Relaxed structures from a DFT study of interstitial H in amorphous In-Ge oxide (In:Ge = 5:1)

They can include metastable forms and reference structures, such as a clean host or a free molecule. Learned potentials proposed many of the starting structures, and made any amorphous part.

A periodic cell (Ge10HIn50O95, charge +1), relaxed in r2SCAN:
156
Lattice="12.7206 0 0 0 12.7206 0 0 0 12.7206" pbc="T T T"
In 1.004 3.034 0.043
In 4.962 3.255 0.019
In 6.049 6.37 0.34
O 8.162 7.008 0.257
O 9.662 4.541 0.438
O 6.714 4.37 0.582
O 4.709 11.69 0.691
O 11.718 6.899 0.846
Ge 9.952 12.107 0.792
O 0.691 9.652 0.863
In 0.406 11.862 0.856
In 6.781 12.42 0.934
Ge 9.994 2.783 1.001
O 5.818 8.367 0.984
O 0.448 1.246 1.05
In 11.305 8.989 1.092
In 7.925 9.046 1.155
O 10.354 0.937 1.532
In 9.718 6.226 1.636
O 8.38 2.453 1.673
O 1.293 4.304 1.717
O 11.178 11.082 1.712
O 8.584 11.362 1.843
O 4.066 3.436 1.873
In 3.127 5.395 1.862
O 3.057 0.641 2.087
Ge 7.47 3.889 2.087
O 11.242 3.282 2.151
O 9.518 8.232 2.336
O 5.393 6.117 2.39
O 2.811 7.328 2.639
O 3.766 9.854 2.563
In 12.002 1.417 2.771
In 1.745 9.24 2.784
O 8.409 5.12 2.934
In 4.22 11.842 2.892
In 4.979 8.166 2.954
O 0.833 11.467 3.002
O 6.219 12.525 3.033
O 12.232 8.788 3.147
In 2.855 2.504 3.209
O 6.357 3.284 3.318
In 12.604 4.492 3.268
O 7.108 9.131 3.356
O 10.827 6.206 3.578
In 7.869 11.053 3.806
O 0.804 2.408 3.909
In 11.55 10.888 3.91
O 3.137 4.688 4.011
In 5.229 4.925 4.059
Ge 12.012 7.378 4.234
O 0.591 6.188 4.298
O 11.358 0.283 4.36
In 6.982 1.56 4.386
In 8.726 8.088 4.36
O 9.759 10.005 4.62
In 2.614 6.701 4.747
In 1.506 12.568 4.672
O 8.783 2.685 4.796
In 9.549 4.613 4.844
O 4.804 7.142 4.831
O 1.724 8.617 4.825
O 3.205 11.343 4.83
O 3.148 1.298 4.877
O 11.497 3.878 4.931
O 8.115 12.647 4.947
O 8.696 6.406 5.599
O 5.573 10.476 5.611
In 9.738 0.994 5.675
O 0.106 11.087 5.678
O 11.62 8.099 5.791
O 5.684 1.94 5.943
In 0.003 2.519 5.929
O 5.749 4.804 6.041
Ge 3.998 10.923 6.3
O 8.067 9.016 6.351
O 1.109 0.768 6.525
In 0.668 9.226 6.467
O 3.051 6.194 6.751
In 3.267 1.424 6.949
In 5.09 6.698 6.864
In 10.124 9.615 6.908
Ge 6.626 9.81 6.883
O 10.112 11.736 6.943
Ge 5.842 3.309 6.992
O 11.222 1.611 7.053
O 2.904 9.758 7.123
O 8.32 1.338 7.265
In 12.115 12.361 7.3
O 0.437 3.945 7.412
O 10.004 4.618 7.352
O 4.116 12.196 7.531
O 5.465 8.722 7.597
O 4.298 3.074 7.843
In 8.692 6.433 7.765
O 6.894 11.087 8.014
O 7.132 3.724 8.087
Ge 11.618 4.477 8.126
O 11.977 9.875 8.051
In 1.724 5.661 8.178
O 1.257 7.988 8.22
O 6.606 6.458 8.316
O 9.991 7.968 8.276
In 8.603 12.362 8.383
In 9.094 2.794 8.461
O 12.378 5.972 8.632
Ge 2.678 8.974 8.72
O 2.278 1.594 8.851
In 11.905 7.921 9.161
O 3.708 7.682 9.28
In 5.282 11.863 9.397
O 12.529 12.421 9.407
O 11.042 3.468 9.456
In 5.893 8.161 9.646
O 9.535 10.845 9.556
O 9.55 1.052 9.729
O 2.651 4.903 9.843
O 2.133 10.242 9.79
In 3.508 2.932 9.892
In 6.74 4.855 9.923
O 8.71 5.846 9.941
In 1.897 12.552 9.991
H 0.754 2.316 10.118
O 7.116 12.555 10.104
In 11.431 10.813 10.232
O 7.739 8.787 10.284
O 5.187 10.039 10.361
O 3.914 0.197 10.549
O 8.243 3.363 10.453
In 11.315 1.14 10.745
O 5.334 3.483 10.677
O 5.678 6.496 10.949
O 12.295 9.111 10.883
O 0.535 1.868 10.953
O 11.037 6.587 10.951
In 8.063 10.732 10.993
In 10.053 4.444 11.096
In 3.334 6.494 11.112
In 7.836 1.501 11.229
In 9.12 7.583 11.155
O 1.183 7.004 11.543
In 1.53 9.281 11.699
O 10.262 2.397 12.026
O 12.41 4.505 11.954
O 1.805 11.808 12.027
O 2.984 2.448 12.056
Ge 12.419 6.245 12.064
O 3.364 8.461 12.084
O 11.314 12.079 12.07
O 8.661 12.536 12.324
O 9.683 9.347 12.409
In 4.873 9.822 12.464
O 6.199 1.426 12.622
In 3.428 0.425 12.666
O 4.017 5.405 12.715
O 6.917 10.488 12.678

A periodic cell (Ge10HIn50O95, charge +1), relaxed in HSE06:
156
Lattice="12.7206 0 0 0 12.7206 0 0 0 12.7206" pbc="T T T"
In 4.92 3.288 0.028
O 3.992 5.445 0.01
In 0.976 2.995 0.061
O 8.196 7.074 0.24
In 6.053 6.388 0.338
O 9.677 4.566 0.418
O 6.693 4.399 0.565
O 4.724 11.656 0.663
O 11.745 6.902 0.828
O 0.71 9.657 0.848
In 0.435 11.875 0.944
Ge 9.902 12.171 0.854
In 6.768 12.42 0.913
Ge 10.013 2.808 0.993
O 5.843 8.37 0.991
O 0.434 1.244 1.119
In 11.359 8.986 1.144
In 7.957 9.064 1.155
O 10.316 0.982 1.604
O 8.37 2.504 1.587
In 9.758 6.236 1.613
O 11.194 11.115 1.745
O 1.327 4.198 1.786
O 8.615 11.275 1.833
O 4.081 3.446 1.907
In 3.108 5.374 1.872
O 3.114 0.65 2.065
Ge 7.486 3.93 2.051
O 11.219 3.317 2.185
O 9.55 8.243 2.306
O 5.439 6.117 2.397
O 2.838 7.314 2.621
O 3.796 9.839 2.58
In 11.965 1.453 2.808
In 1.78 9.227 2.766
O 8.441 5.138 2.9
In 4.234 11.831 2.866
In 4.989 8.14 2.95
O 0.89 11.444 3.023
O 6.24 12.473 2.992
O 12.278 8.771 3.141
In 2.821 2.492 3.198
O 6.414 3.305 3.303
In 12.629 4.452 3.318
O 7.141 9.129 3.348
O 10.857 6.184 3.542
In 7.861 11.056 3.791
In 11.561 10.905 3.9
O 0.776 2.383 3.962
O 3.151 4.697 4.014
In 5.231 4.892 4.037
Ge 12.033 7.347 4.194
O 0.625 6.181 4.254
In 8.734 8.09 4.341
O 11.36 0.278 4.361
In 7.059 1.61 4.385
O 9.784 9.988 4.607
In 2.64 6.69 4.74
In 1.496 12.556 4.715
O 8.855 2.687 4.796
In 9.579 4.62 4.829
O 4.816 7.128 4.823
O 1.792 8.611 4.796
O 3.252 11.398 4.817
O 3.069 1.347 4.917
O 8.169 12.675 4.865
O 11.522 3.885 4.989
O 8.734 6.419 5.58
O 0.107 11.094 5.639
In 9.769 0.966 5.7
O 11.651 8.054 5.74
O 5.609 10.5 5.652
O 5.737 1.942 5.901
In 12.699 2.46 5.989
O 5.721 4.768 6.033
O 8.068 9.03 6.326
Ge 4.024 10.948 6.28
In 0.685 9.22 6.375
O 1.087 0.695 6.597
O 3.059 6.194 6.751
In 5.106 6.667 6.836
In 10.131 9.602 6.828
Ge 6.644 9.801 6.911
In 3.163 1.414 6.991
Ge 5.818 3.275 6.985
O 10.065 11.702 6.98
O 11.247 1.501 7.093
O 2.948 9.782 7.1
O 8.355 1.35 7.261
O 0.406 3.944 7.425
O 9.982 4.636 7.351
In 12.088 12.218 7.416
O 4.13 12.228 7.498
O 5.498 8.683 7.588
O 4.283 3.002 7.834
In 8.708 6.45 7.767
O 12.003 9.86 7.858
O 7.076 3.666 8.124
Ge 11.595 4.517 8.115
In 1.707 5.665 8.149
O 6.908 11.051 8.074
O 1.292 8.01 8.166
O 10.004 7.994 8.241
O 6.614 6.412 8.288
In 8.599 12.393 8.4
In 9.055 2.81 8.493
O 12.369 6.022 8.57
Ge 2.684 8.997 8.685
O 2.231 1.614 8.907
In 11.947 8.012 9.039
O 3.722 7.737 9.298
O 11.014 3.5 9.431
In 5.164 11.919 9.359
O 12.383 12.272 9.549
In 5.886 8.089 9.616
O 9.391 10.906 9.673
O 9.469 1.089 9.771
O 2.66 4.949 9.808
O 2.244 10.271 9.777
In 3.471 2.972 9.892
In 6.74 4.839 9.932
O 8.72 5.822 9.926
H 0.72 2.294 10.148
In 1.743 12.587 10.067
O 6.987 12.637 10.057
O 7.757 8.651 10.215
O 5.438 10.102 10.384
O 3.8 0.144 10.547
O 8.223 3.358 10.512
In 11.258 1.088 10.726
O 5.292 3.506 10.685
O 12.396 9.155 10.723
In 7.644 10.649 10.728
In 11.075 10.663 10.715
O 11.061 6.545 10.943
O 0.489 1.818 10.96
O 5.669 6.477 10.953
In 10.068 4.436 11.093
In 3.31 6.519 11.118
In 9.179 7.558 11.14
In 7.71 1.511 11.242
O 1.206 7.054 11.556
In 1.552 9.35 11.668
O 12.52 4.532 11.962
Ge 12.45 6.263 12.045
O 3.389 8.521 12.03
O 2.956 2.452 12.06
O 10.44 2.458 12.053
O 1.773 11.818 12.08
O 11.205 12.152 12.183
O 9.953 9.327 12.273
In 4.909 9.804 12.479
O 8.566 12.706 12.46
In 3.478 0.432 12.647
O 6.042 1.409 12.614
O 6.988 10.463 12.656

A periodic cell (Ge10HIn50O95, charge +1), relaxed in r2SCAN:
156
Lattice="12.7206 0 0 0 12.7206 0 0 0 12.7206" pbc="T T T"
In 4.975 3.254 0.002
O 8.172 7.007 0.228
In 6.056 6.368 0.332
O 9.669 4.546 0.433
O 6.727 4.378 0.584
O 4.773 11.668 0.749
O 0.688 9.65 0.844
Ge 9.947 12.118 0.766
O 11.756 6.861 0.884
In 0.4 11.882 0.851
In 6.83 12.414 0.894
Ge 9.981 2.786 0.989
O 5.831 8.359 0.997
In 11.333 8.982 1.05
In 7.949 9.03 1.116
O 0.443 1.217 1.187
O 10.298 0.949 1.531
In 9.749 6.245 1.602
O 8.374 2.491 1.688
O 11.134 11.075 1.729
O 1.427 4.042 1.762
In 3.151 5.355 1.844
O 4.206 3.407 1.943
O 8.512 11.427 1.894
O 3.074 0.67 1.998
Ge 7.49 3.939 2.1
O 11.211 3.288 2.175
O 9.561 8.28 2.237
O 5.412 6.101 2.388
H 5.429 1.193 2.514
O 2.83 7.299 2.59
O 3.785 9.825 2.57
In 1.755 9.184 2.728
In 11.905 1.386 2.806
O 5.906 0.431 2.899
O 8.457 5.166 2.932
In 4.078 11.828 2.874
In 5.015 8.141 2.965
O 0.897 11.455 2.988
In 2.752 2.51 3.1
O 12.26 8.783 3.124
In 12.694 4.363 3.255
O 6.45 3.353 3.398
O 7.21 9.043 3.36
O 10.596 6.447 3.759
In 8.198 10.834 3.899
In 11.668 10.83 3.875
O 0.733 2.329 3.966
O 3.082 4.683 3.989
In 5.179 4.893 4.042
O 0.554 6.181 4.081
Ge 12.02 7.4 4.24
O 11.299 0.186 4.345
In 8.83 7.886 4.302
In 7.037 1.654 4.516
O 9.935 9.843 4.61
In 2.583 6.68 4.708
In 1.474 12.612 4.685
O 3.123 1.33 4.809
O 8.881 2.65 4.819
O 4.763 7.133 4.814
O 1.707 8.58 4.781
O 3.18 11.365 4.813
O 8.039 12.592 4.795
O 11.536 3.964 4.943
In 9.563 4.614 4.891
O 5.554 10.463 5.562
In 9.722 0.865 5.664
O 8.587 6.329 5.681
O 0.147 11.088 5.666
O 11.726 8.045 5.841
O 5.64 1.972 5.985
In 12.669 2.517 5.988
O 5.724 4.83 6.019
O 8.09 9.124 6.22
Ge 3.995 10.92 6.266
O 1.076 0.775 6.539
In 0.714 9.229 6.456
O 3.012 6.2 6.72
In 5.059 6.704 6.847
Ge 6.631 9.821 6.833
In 3.289 1.464 6.892
In 10.144 9.565 6.893
O 10.071 11.697 6.898
Ge 5.796 3.369 7.01
O 11.173 1.558 7.06
O 2.926 9.732 7.085
O 8.276 1.296 7.199
In 12.105 12.286 7.326
O 0.418 3.965 7.428
O 10.016 4.587 7.392
O 4.136 12.213 7.461
O 5.505 8.708 7.561
O 4.248 3.18 7.827
In 8.667 6.394 7.812
O 11.982 9.878 7.98
O 6.87 11.082 7.993
O 7.14 3.736 8.054
Ge 11.625 4.488 8.187
In 1.711 5.676 8.175
O 1.271 7.985 8.218
O 6.559 6.424 8.324
O 9.991 7.939 8.268
In 9.074 2.764 8.404
In 8.586 12.353 8.367
O 12.37 5.991 8.678
Ge 2.689 8.975 8.706
O 2.354 1.608 8.769
In 11.926 7.977 9.14
O 3.742 7.694 9.258
In 5.198 11.907 9.342
O 12.433 12.371 9.419
O 11.046 3.453 9.498
In 5.887 8.135 9.62
O 9.449 10.832 9.554
O 9.561 1.055 9.689
O 2.64 4.959 9.848
O 2.222 10.248 9.771
In 3.432 2.983 9.885
In 6.71 4.844 9.919
O 8.692 5.841 9.951
O 7.055 12.611 10.045
In 1.73 0.092 10.096
O 7.759 8.708 10.205
O 8.221 3.352 10.41
O 5.408 10.109 10.394
In 11.27 10.858 10.412
O 3.846 0.173 10.537
In 11.392 1.321 10.602
O 5.295 3.497 10.654
O 12.308 9.167 10.841
In 7.807 10.691 10.825
O 0.601 1.692 11.042
O 5.658 6.504 10.962
O 11.042 6.55 10.985
In 10.001 4.448 11.092
In 3.318 6.524 11.124
In 9.163 7.596 11.139
In 7.888 1.488 11.215
O 1.181 7.033 11.564
In 1.549 9.389 11.655
O 10.196 2.377 12.007
O 12.45 4.479 12.02
O 3.373 8.506 12.049
O 3.038 2.431 12.067
Ge 12.444 6.217 12.075
O 1.83 11.748 12.054
O 11.297 12.126 12.127
O 9.761 9.341 12.341
O 8.633 12.502 12.307
In 4.898 9.809 12.479
In 3.496 0.388 12.615
O 6.202 1.411 12.599
In 0.99 2.897 12.694
O 4.011 5.39 12.706
O 6.952 10.456 12.674

A periodic cell (Ge10HIn50O95, charge +1), relaxed in HSE06:
156
Lattice="12.7206 0 0 0 12.7206 0 0 0 12.7206" pbc="T T T"
In 4.975 3.239 0.001
O 8.158 7.002 0.237
In 6.042 6.365 0.328
O 9.687 4.552 0.439
O 6.714 4.381 0.589
O 4.769 11.646 0.733
O 0.677 9.646 0.838
Ge 9.938 12.131 0.778
O 11.747 6.871 0.879
In 0.384 11.877 0.861
In 6.824 12.397 0.873
Ge 9.991 2.796 0.995
O 5.822 8.356 0.997
In 7.944 9.016 1.119
In 11.323 8.981 1.071
O 0.455 1.203 1.208
O 10.308 0.961 1.526
In 9.751 6.25 1.599
O 8.39 2.516 1.696
O 11.13 11.078 1.733
O 1.445 4.011 1.798
In 3.154 5.337 1.845
O 4.198 3.4 1.929
O 8.515 11.439 1.885
O 3.111 0.667 2.011
Ge 7.495 3.953 2.093
O 11.228 3.283 2.173
O 9.551 8.27 2.24
O 5.418 6.1 2.387
H 5.427 1.147 2.492
O 2.831 7.283 2.582
O 3.772 9.815 2.597
In 1.754 9.161 2.715
In 11.906 1.385 2.809
O 5.91 0.396 2.879
O 8.467 5.17 2.923
In 4.082 11.806 2.864
In 4.991 8.124 2.95
O 0.896 11.471 2.997
In 2.76 2.505 3.108
O 12.273 8.784 3.123
In 12.701 4.349 3.266
O 6.459 3.369 3.389
O 7.232 9.065 3.357
O 10.601 6.456 3.751
In 8.227 10.846 3.883
In 11.684 10.847 3.872
O 0.72 2.325 3.981
O 3.106 4.69 3.982
In 5.189 4.901 4.041
O 0.558 6.179 4.061
Ge 12.026 7.394 4.224
O 11.278 0.186 4.33
In 8.829 7.897 4.296
In 7.059 1.663 4.483
O 9.954 9.852 4.596
In 2.587 6.672 4.7
In 1.485 12.623 4.694
O 3.092 1.368 4.841
O 8.883 2.663 4.841
O 4.764 7.13 4.806
O 1.731 8.575 4.768
O 3.207 11.41 4.825
O 8.063 12.61 4.76
O 11.534 3.976 4.945
In 9.567 4.621 4.878
O 5.555 10.476 5.594
In 9.721 0.868 5.67
O 8.614 6.34 5.675
O 0.161 11.106 5.66
O 11.754 8.049 5.815
O 5.685 1.976 5.952
In 12.659 2.527 5.995
O 5.702 4.822 6.02
O 8.098 9.159 6.2
Ge 4.003 10.945 6.278
In 0.73 9.239 6.419
O 1.074 0.782 6.549
O 3.008 6.196 6.713
In 5.055 6.699 6.836
Ge 6.641 9.825 6.839
In 3.249 1.455 6.92
In 10.156 9.572 6.855
O 10.075 11.693 6.915
O 11.188 1.537 7.039
Ge 5.792 3.352 6.991
O 2.939 9.76 7.099
O 8.306 1.287 7.22
In 12.107 12.284 7.33
O 0.388 3.981 7.436
O 10.006 4.592 7.425
O 4.147 12.229 7.474
O 5.54 8.684 7.553
O 4.255 3.132 7.813
In 8.669 6.404 7.812
O 11.994 9.875 7.922
O 6.882 11.072 8.008
O 7.112 3.714 8.06
Ge 11.611 4.506 8.213
In 1.697 5.692 8.162
O 9.998 7.946 8.222
O 1.279 7.991 8.179
O 6.56 6.408 8.307
In 9.048 2.773 8.417
In 8.596 12.35 8.382
O 12.366 6.011 8.684
Ge 2.683 8.974 8.7
O 2.359 1.617 8.811
In 11.928 8.011 9.077
O 3.745 7.709 9.256
In 5.195 11.907 9.357
O 12.424 12.368 9.425
O 11.036 3.474 9.519
In 5.899 8.117 9.608
O 9.445 10.855 9.596
O 9.558 1.071 9.697
O 2.647 4.988 9.82
O 2.2 10.211 9.786
In 3.425 3.019 9.88
In 6.696 4.842 9.907
O 8.671 5.841 9.949
O 7.051 12.601 10.05
In 1.707 0.119 10.13
O 7.771 8.682 10.201
O 8.197 3.342 10.412
O 5.437 10.097 10.388
In 11.262 10.873 10.44
O 3.821 0.109 10.556
In 11.376 1.338 10.612
O 5.269 3.525 10.662
O 12.287 9.166 10.787
In 7.777 10.663 10.803
O 5.656 6.506 10.958
O 11.011 6.489 11.017
O 0.571 1.69 11.068
In 9.954 4.449 11.095
In 3.31 6.537 11.125
In 7.887 1.473 11.215
In 9.162 7.58 11.162
O 1.162 7.044 11.564
In 1.521 9.358 11.649
O 10.192 2.394 12.014
O 3.364 8.517 12.04
O 3.039 2.408 12.063
O 12.525 4.485 12.065
Ge 12.435 6.21 12.082
O 1.801 11.762 12.068
O 11.281 12.122 12.144
O 8.628 12.516 12.322
O 9.769 9.3 12.361
In 4.904 9.795 12.46
In 3.476 0.365 12.623
O 6.216 1.41 12.598
In 1.006 2.881 12.718
O 3.998 5.41 12.707
O 6.965 10.44 12.668

A periodic cell (Ge10HIn50O95, charge -1), relaxed in r2SCAN:
156
Lattice="12.7206 0 0 0 12.7206 0 0 0 12.7206" pbc="T T T"
In 4.947 3.256 0.036
O 8.14 6.989 0.237
O 9.69 4.559 0.432
In 6.026 6.342 0.39
O 6.713 4.359 0.608
O 4.765 11.695 0.67
O 0.662 9.669 0.838
In 0.387 11.893 0.815
Ge 9.976 12.143 0.768
O 11.712 6.881 0.87
In 6.801 12.423 0.943
Ge 10.082 2.802 0.977
O 5.804 8.332 1.009
In 11.288 9.007 1.015
O 0.566 1.238 1.15
In 7.903 9.028 1.137
O 1.188 4.471 1.411
O 10.453 0.958 1.495
O 8.47 2.443 1.624
In 9.72 6.252 1.63
O 11.174 11.095 1.687
In 2.999 5.484 1.78
O 4.016 3.506 1.91
O 8.597 11.436 1.85
O 3.162 0.61 2.049
O 11.349 3.305 2.105
Ge 7.541 3.85 2.071
O 9.531 8.298 2.218
O 3.765 9.87 2.431
O 5.324 6.081 2.493
O 2.751 7.429 2.569
In 12.062 1.442 2.798
In 1.716 9.296 2.752
O 8.467 5.089 2.914
In 4.24 11.806 2.94
In 4.942 8.156 2.968
O 0.837 11.433 3.002
O 12.154 8.857 3.118
O 6.229 12.483 3.059
O 6.425 3.16 3.231
In 0.167 4.441 3.23
In 3.006 2.314 3.278
O 7.156 9.079 3.354
O 2.771 4.898 3.844
O 10.527 6.522 3.786
In 7.886 11.011 3.803
O 0.939 2.452 3.889
In 4.943 4.57 3.885
In 11.521 10.886 3.882
O 0.453 6.261 4.197
O 11.374 0.287 4.349
Ge 11.95 7.496 4.257
In 8.809 8.014 4.335
In 7 1.536 4.423
H 4.181 3.017 4.601
O 9.744 9.991 4.606
In 2.532 6.799 4.715
O 3.256 0.883 4.846
O 8.806 2.703 4.813
O 11.563 3.903 4.8
O 1.515 8.624 4.793
O 3.184 11.022 4.81
In 1.537 12.36 4.752
In 9.587 4.642 4.866
O 4.59 7.493 4.902
O 8.158 12.632 4.923
O 8.565 6.356 5.643
O 5.655 10.486 5.598
In 9.754 0.999 5.666
O 0.061 11.066 5.712
O 11.587 8.169 5.85
In 0.038 2.547 5.884
O 5.697 4.851 5.861
O 5.754 1.901 6.044
Ge 4.034 10.777 6.292
O 8.108 8.992 6.388
O 1.108 0.793 6.458
In 0.642 9.226 6.542
O 3.017 6.179 6.704
In 5.07 6.727 6.757
In 3.445 1.364 6.876
Ge 5.826 3.419 6.91
Ge 6.674 9.813 6.896
O 10.134 11.745 6.948
O 11.235 1.667 7.014
In 10.128 9.612 6.963
O 2.885 9.665 7.13
O 8.334 1.33 7.255
O 10.032 4.621 7.306
In 12.125 12.424 7.278
O 0.431 3.979 7.36
O 4.158 12.085 7.489
O 5.457 8.769 7.589
O 4.293 3.177 7.763
In 8.642 6.439 7.755
O 7.144 3.822 7.993
O 6.926 11.088 8.034
Ge 11.622 4.466 8.117
O 11.965 9.843 8.119
In 1.721 5.658 8.161
O 6.529 6.469 8.285
O 1.233 7.938 8.251
O 9.977 7.937 8.319
In 9.061 2.814 8.433
In 8.614 12.37 8.398
O 2.42 1.589 8.706
O 12.368 5.942 8.682
Ge 2.657 8.93 8.749
In 11.886 7.896 9.227
O 3.709 7.639 9.269
O 11.002 3.45 9.424
In 5.25 11.842 9.411
O 12.515 12.433 9.352
O 9.538 10.838 9.545
In 5.859 8.154 9.634
O 9.572 1.064 9.717
In 3.487 2.961 9.844
O 2.641 4.917 9.839
O 2.124 10.187 9.801
In 6.702 4.865 9.897
O 8.684 5.84 9.913
In 1.78 0.135 10.094
O 7.102 12.557 10.116
O 7.716 8.787 10.232
In 11.439 10.845 10.235
O 8.213 3.364 10.409
O 5.181 10.028 10.394
O 3.886 0.209 10.533
In 11.397 1.276 10.639
O 5.305 3.509 10.668
O 12.273 9.13 10.927
O 0.61 1.74 10.999
O 5.691 6.503 10.97
O 11.011 6.614 10.983
In 8.066 10.716 10.989
In 10.042 4.455 11.078
In 3.326 6.494 11.109
In 9.083 7.584 11.124
In 7.883 1.502 11.238
O 1.16 6.976 11.572
In 1.535 9.316 11.69
O 12.311 4.472 11.847
O 3.035 2.436 12.048
O 10.227 2.396 11.988
O 1.832 11.78 12.033
O 11.322 12.107 12.05
Ge 12.403 6.197 12.088
O 3.354 8.444 12.085
O 9.653 9.363 12.33
O 8.665 12.53 12.312
In 4.855 9.806 12.505
In 3.47 0.4 12.644
O 6.233 1.449 12.638
In 0.976 2.97 12.648
O 4.03 5.416 12.714
O 6.924 10.462 12.684

A periodic cell (Ge10HIn50O95, charge -1), relaxed in HSE06:
156
Lattice="12.7206 0 0 0 12.7206 0 0 0 12.7206" pbc="T T T"
In 4.941 3.248 0.036
O 8.124 6.986 0.252
O 9.7 4.569 0.427
In 6.011 6.34 0.387
O 6.701 4.362 0.604
O 4.754 11.661 0.655
O 11.69 6.898 0.845
O 0.654 9.669 0.829
In 0.383 11.887 0.827
Ge 9.974 12.152 0.768
In 6.792 12.404 0.931
Ge 10.087 2.815 0.975
O 5.794 8.329 1.013
In 11.273 9.014 1.034
In 7.895 9.014 1.144
O 0.568 1.227 1.169
O 1.194 4.446 1.433
O 10.456 0.968 1.482
O 8.481 2.465 1.618
In 9.718 6.258 1.625
O 11.179 11.104 1.686
In 2.999 5.465 1.783
O 8.608 11.443 1.833
O 4.003 3.496 1.889
O 3.205 0.608 2.074
O 11.351 3.304 2.103
Ge 7.549 3.866 2.053
O 9.526 8.291 2.218
O 5.324 6.069 2.484
O 3.749 9.853 2.483
O 2.747 7.413 2.561
In 12.056 1.45 2.795
In 1.711 9.281 2.754
O 8.478 5.094 2.9
In 4.258 11.777 2.92
In 4.911 8.128 2.954
O 0.843 11.432 3.017
O 6.235 12.449 3.033
O 12.172 8.855 3.116
O 6.446 3.178 3.216
In 0.163 4.438 3.236
In 3.01 2.321 3.284
O 7.183 9.103 3.348
O 2.796 4.899 3.848
O 10.532 6.531 3.776
In 7.919 11.025 3.778
O 0.928 2.465 3.89
In 4.953 4.569 3.886
In 11.545 10.901 3.881
O 0.462 6.269 4.17
Ge 11.953 7.491 4.242
O 11.381 0.295 4.34
In 8.81 8.032 4.329
In 7.029 1.571 4.407
H 4.252 2.986 4.552
O 9.776 9.999 4.586
In 2.541 6.791 4.713
O 8.822 2.723 4.831
O 11.563 3.924 4.801
O 1.558 8.628 4.798
O 3.205 11.102 4.832
In 1.53 12.38 4.766
O 3.181 0.963 4.909
In 9.589 4.657 4.861
O 4.604 7.452 4.886
O 8.191 12.668 4.852
O 8.583 6.377 5.634
O 5.635 10.491 5.637
In 9.754 1.006 5.667
O 0.068 11.075 5.72
O 11.614 8.176 5.827
In 0.023 2.554 5.881
O 5.683 4.833 5.876
O 5.802 1.902 6.02
O 8.116 9.049 6.349
Ge 4.031 10.821 6.315
O 1.074 0.797 6.484
In 0.655 9.231 6.525
O 3.017 6.181 6.705
In 5.075 6.711 6.749
In 3.378 1.366 6.926
Ge 5.829 3.393 6.905
In 10.143 9.611 6.922
Ge 6.675 9.815 6.902
O 11.231 1.664 6.995
O 10.136 11.735 6.963
O 2.904 9.702 7.159
O 8.362 1.312 7.27
O 10.022 4.635 7.306
In 12.113 12.432 7.288
O 0.404 3.992 7.353
O 4.164 12.118 7.513
O 5.501 8.727 7.585
O 4.304 3.126 7.762
In 8.646 6.43 7.751
O 7.128 3.789 8.008
O 6.926 11.08 8.044
Ge 11.605 4.481 8.114
In 1.71 5.669 8.146
O 11.96 9.827 8.096
O 1.241 7.943 8.22
O 6.543 6.441 8.276
O 9.973 7.934 8.265
In 9.052 2.806 8.445
In 8.617 12.357 8.411
O 12.366 5.955 8.664
O 2.4 1.623 8.76
Ge 2.655 8.922 8.752
In 11.864 7.901 9.189
O 3.716 7.646 9.27
O 10.976 3.474 9.412
In 5.247 11.837 9.431
O 12.516 12.426 9.359
In 5.88 8.137 9.623
O 9.545 10.858 9.58
O 9.566 1.065 9.727
In 3.484 3 9.846
O 2.646 4.946 9.815
O 2.114 10.132 9.84
In 6.708 4.856 9.895
O 8.679 5.83 9.924
In 1.757 0.187 10.144
O 7.1 12.537 10.124
O 7.729 8.77 10.245
In 11.453 10.836 10.223
O 8.201 3.345 10.417
O 5.205 10.011 10.383
O 3.866 0.169 10.545
In 11.367 1.237 10.682
O 5.288 3.531 10.678
O 12.259 9.112 10.887
O 0.559 1.749 11.027
O 5.698 6.5 10.965
O 10.998 6.606 10.967
In 8.073 10.698 10.998
In 10.034 4.445 11.077
In 3.336 6.5 11.104
In 7.866 1.483 11.233
In 9.074 7.564 11.152
O 1.151 6.972 11.58
In 1.507 9.249 11.694
O 12.32 4.483 11.862
O 3.027 2.42 12.043
O 10.237 2.414 11.993
Ge 12.383 6.205 12.073
O 3.353 8.44 12.083
O 1.813 11.828 12.052
O 11.307 12.095 12.05
O 9.648 9.334 12.349
O 8.66 12.534 12.316
In 4.866 9.787 12.474
O 6.23 1.436 12.637
In 3.466 0.386 12.657
In 0.969 2.963 12.665
O 4.019 5.431 12.713
O 6.932 10.448 12.687
